DFT results

## gas-phase abstraction from Ga(CH3)3 by atomic bromine to form Ga(CH2)(CH3)2 and HBr
ωB97X-D3(BJ) results
Hirshfeld charge of Ga in the first product: 0.49 e
interatomic distance R(Br-H) of the newly created bond in the second product: 1.42 Å
Br–H Mayer bond order in the second product (new bond): 0.99
Hirshfeld partial charge q(Br) in the second product: -0.10 e